Task: estimate the r2SCAN ΔSCF on r2SCAN+rVV10 geometries result for a C atom (bonded to 3 H and Pt; one of 3 alike) of intact adsorbed Pt(MeCp)Me3 on bare amorphous InGaZnO4 (coverage 0.86 per nm²) (remark: not checked against measurements; one small patch, and a learned potential made the glass).
Answer: core-level C 1s binding-energy shift (relative to C bonded to 3 H and Pt in gaseous Pt(MeCp)Me3) 0.73 eV, initial-state part of the C 1s shift (relative to C bonded to 3 H and Pt in gaseous Pt(MeCp)Me3) 1.63 eV and final-state (screening) part of the C 1s shift (relative to C bonded to 3 H and Pt in gaseous Pt(MeCp)Me3) -0.90 eV

Task: estimate the transition-state theory on rev-vdW-DF2//r2SCAN+rVV10 result for the reaction Ru(EtCp)2 → C14H17Ru* + H* (by C-H scission; Ru(EtCp)2 = bis(ethylcyclopentadienyl)ruthenium) at a full inhibitor layer of pyridine (bound by pyridine → C5H4N* + ½ H2; 4.7 per nm²) on clean W(110) (lateral cell area 1.48 nm², under 10 Pa of gas) (remark: not checked against measurements; the inhibitors move aside, over an unknown barrier; with estimated vibrations).
Answer: E_a(from adsorbed state, 250 °C) in the Arrhenius rate law 1.90 eV, log10 of the forward rate constant from the adsorbed state (s⁻¹) at 250 °C -5.7, log k_b (base 10, backward reaction, s⁻¹) at 250 °C 6.6 and log10 of the reactive sticking probability at 250 °C -18.8

Q: What does r2SCAN-D4//PBE0-D3(BJ) give for the gas-phase reaction SnF4 + NH3 → SnF3(NH2) + HF (remark: not checked against measurements)?
A: The ΔrH(298 K) is 28.8 kJ/mol.

Q: What does transition-state theory on r2SCAN+rVV10 give for the reaction [CHO2]* + Ru(EtCp)2 → EtCp* + [CHO2]Ru(EtCp)* (Ru(EtCp)2 = bis(ethylcyclopentadienyl)ruthenium) at a full inhibitor layer of HCOOH (bound by HCOOH → CHO2* + ½ H2; 7.6 per nm²) on clean Ru(0001) (lateral cell area 1.57 nm², under 10 Pa of gas) (remark: not checked against measurements; from a constrained structure, not a true saddle; its electronic state is in doubt; with estimated vibrations)?
A: The log10 of the pre-exponential factor for the reaction from the adsorbed state in s⁻¹ at 250 °C is 12.8 and the log10 of the forward rate constant from the adsorbed state (s⁻¹) at 250 °C is -32.4.

Q: What does r²SCAN give for an O atom (bonded to 2 In and 1 Ga at 1.79 to 2.07 Å) in amorphous phase of In-Ga-Zn-O with 2:2:1 cation stoichiometry (quenched, defect-free, sample ID 1) (remark: such values missed their lab check; a learned potential made the glass)?
A: The nuclear quadrupole coupling constant C_Q of ¹⁷O is 5.44 MHz and the quadrupolar asymmetry is 0.12.

Q: What does GGA-PBEsol give for wurtzite Ga0.75Sc0.25N with Al on 8.33% of the cation sites (stress-free, one quasi-random Ga32Sc12Al4N48 cell, uniform polarization reversal through the layered hexagonal structure) (remark: not checked against measurements)?
A: The energy barrier for polarization reversal is 231.8 meV per formula unit and the energy of the switched state referenced to the as-built state, dopants staying on the same sites is 0.1 meV per formula unit.

Task: estimate the r2SCAN+rVV10 result for Al0.67Sc0.33N in the wurtzite structure with 2.08% of its cations and 2.08% of its nitrogen atoms removed to form compensating vacancies (cell and ions relaxed to zero stress, single Al31Sc16N47 SQS cell).
Answer: a-axis lattice parameter 3.278 Å and cell parameter c 4.961 Å

Task: estimate the r²SCAN result for a free-standing [110] NW (diameter 1.03 nm) of Ag in Fm-3m (periodic cell containing 14 atoms).
Answer: fractional coordination loss 1 − ⟨Z⟩/Z_bulk of the ideal cut (neighbors within 3.48 Å) 25 % and ratio of undercoordinated to total atoms N_uc/N_tot for the ideal bulk truncation 71 %

Task: estimate the GGA-PBEsol result for the band of the Si-O stretch of OH bonded to Si (mixed with the bend of OH bonded to Si; motion of the slab's own bonds; 4 modes per cell) at the reacting site before the step O-H* + SiH2I2 → O-SiH2I* + HI on α-cristobalite SiO2(101) with 4.9 single silanols per nm² (1.6 nm² cell) (remark: not checked against measurements).
Answer: out-of-plane IR intensity per cell 300 km/mol

Task: estimate the CCSD(T)//ωB97X-D3(BJ) result for the homogeneous gas reaction in which HfI4 and SiH2Cl2 swap ligands to yield HfClI3 and SiH2ClI (remark: not checked against measurements).
Answer: reaction enthalpy ΔH_r (298 K) 5.8 kJ/mol

Q: What does r²SCAN give for the vacancy-nitrogen pair (Va(As)–N(As)) in GaAs (minimum-energy configuration at every charge state)?
A: The transition level ε(+/−) measured from the VBM is 0.52 eV, the shift per unit pressure of the (+1/-1) defect level measured from the valence band edge, E_T − E_V is -52 meV/GPa and the linear pressure coefficient of E_CBM − ε(+1/-1) is 163 meV/GPa.

Q: What does rev-vdW-DF2 give for the surface reaction WCl2_ads + H_ads → WCl_ads + HCl_ads on Si-terminated tetragonal WSi2(112)?
A: The length of the breaking W-Cl bond in the transition state is 3.29 Å, the Cl-H bond length in the transition state (forming bond) is 1.35 Å, the magnitude of the imaginary frequency at the transition state in the rigid-slab approximation is 47 cm⁻¹, the total net Bader charge of the adsorbed species in the TS geometry is -0.11 e and the zero-point energy contribution to the forward activation barrier is -0.03 eV.